compound & space group & functional & remark & energy of formation [eV/atom] \\
\hline
CuAlO$_2$ (copper(I) aluminate) & P4/mmm, No. 123 & PBE+D3(BJ) & - & -1.3 \\
Sn$_3$Se$_4$Te$_2$ & P$\bar{3}$m1, No. 164 & PBE+D3(BJ) & - & -0.3 \\
V$_6$BC$_3$ & Amm2, No. 38 & r²SCAN+SOC & doubtful: it includes the strain energy of another functional's geometry & -0.6 \\
MnFe2Ni3 & P4/mmm & MACE-MPA-0 (machine-learned potential) & - & 0.0 \\
TaRuN$_2$ & P$\bar{6}$, No. 174 & PBE & doubtful: it includes the strain energy of another functional's geometry & -0.3 \\
Li2TaNbSe6 & R3 & MACE-MPA-0 (machine-learned potential) & - & -0.7 \\
PtRuGeSi & P2$_1$, No. 4 & PBE & - & -0.4 \\
Sr2SnTiO6 & Pmm2 & LDA & doubtful: it includes the strain energy of another functional's geometry & -3.0 \\